Computed values

At the r²SCAN level, the (111) surface of Heusler Pd₂SnTi [Fm3̄m, #225] shows a surface formation energy of 1.37 J m⁻².
According to HSE06, as a correction to r2SCAN, the (100) surface of Ti₃SnO₈ (titanium tin oxide) [Cmmm, #65] (against: GaAs) (remark: about 0.5 eV more on a face of like energy) has an IP (HSE06) of 8.07 eV and an electron affinity χ calculated with HSE06 of 4.71 eV.
According to r2SCAN+rVV10, La5Sb3 [P63/mcm] has a shear modulus of 32 GPa and a modulus of elasticity of 80 GPa.
According to r²SCAN, the (110) surface of intermetallic La₆CoPb₂ [Fm3̄m, #225] (spin polarisation off) has a surface formation energy of 0.73 J m⁻².
At the r2SCAN+rVV10 level, AgTh4Se3 [I4/mmm] shows a shear modulus of 39 GPa and a modulus of elasticity of 104 GPa.
According to r²SCAN, rutile-type ruthenia has a max. atomic moment of 0.75 Bohr magnetons, a magnetization of 0.00 T, a magnitude of the spin polarization at the Fermi level of 0.00 % and an E(lowest non-FM order) − E(FM) of -30 meV per magnetic atom.
According to r²SCAN, the (110) surface of Sr3Nb4O12 [Im-3] has a surface formation energy of 1.43 J m⁻².
According to r²SCAN, MgGe₆₄ (magnesium germanide) [P4̄3m, #215] (spin polarisation off) has a crystal density of 5.21 g/cm³, a cohesive energy (E_coh) of 3.81 eV atom⁻¹ and a total density of states (TDOS) at EF of 0.172 per eV per atom.
According to RPBE, the (100) surface of LaNi₂As₂ (lanthanum nickel arsenide) [P4/nmm, #129] (slab: large) has a hydrogen adsorption energy calculated with the RPBE functional of -0.46 eV.
According to r²SCAN, La₅Zr₃N₈ (lanthanum zirconium nitride) [R3̄m, #166] has a net magnetization of 0.00 Bohr magnetons per atom.
At the r2SCAN+rVV10 level, CoSc₇Cl₁₂ (cobalt scandium chloride) [R3̄, #148] shows an E_f of -2.13 eV atom⁻¹.
Experiment gives CdSe (wurtzite, P63mc) an electronic permittivity of 6.35. According to r²SCAN, zinc-blende cadmium(II) selenide [F4̄3m, #216] has a r2SCAN electronic dielectric constant of 6.53.
At the r2SCAN+rVV10 level, intermetallic Zr₃Cd₄ [I4/mmm, #139] shows a bulk modulus of 90 GPa.
According to PBEsol, the (001) surface of γ-TiAl [P4/mmm] has a surface formation energy of 2.32 J m⁻².
At the r²SCAN level, the (013) surface of Ca2Au5Zn5 [Pmmm] shows a surface formation energy of 0.95 J m⁻².
At the r2SCAN+rVV10 level, thallous arsenate [P6₃, #173] shows an E_f of -1.20 eV atom⁻¹.
At the r2SCAN+rVV10 level, sodium metagermanate [Cmc2₁, #36] shows a bulk modulus of 63 GPa.
According to r²SCAN, Ba₃Y₂O₆ (barium yttrium oxide) [I4/mmm, #139] has a bulk modulus of 91 GPa.
According to r²SCAN, Gd₆Ni₁₂Ga₄H (gadolinium nickel gallium hydride) [Im3̄m, #229] has a net magnetization of 0.00 Bohr magnetons per atom.
At the r²SCAN level, the (321) surface of Ti₄VSi₃ (titanium vanadium silicide) [I4/mcm, #140] shows a surface formation energy of 2.34 J m⁻².
According to r2SCAN+U, the (112̄0) surface of MnO₄SiZn [R3̄, #148] has an ionization potential of 5.48 eV.
According to vdW-DF-cx, Pb₂Bi₂Se₅ (lead bismuth selenide) [P3̄m1, #164] has an E_f of -0.45 eV atom⁻¹.
At the r²SCAN level, U2Ni21B6 [Fm-3m] (remark: the magnetic order is undecided) shows a net magnetization of 0.03 Bohr magnetons per atom.
At the r²SCAN level, GdDyC4 [Cmmm] shows a volume of 14.1 Å3/atom.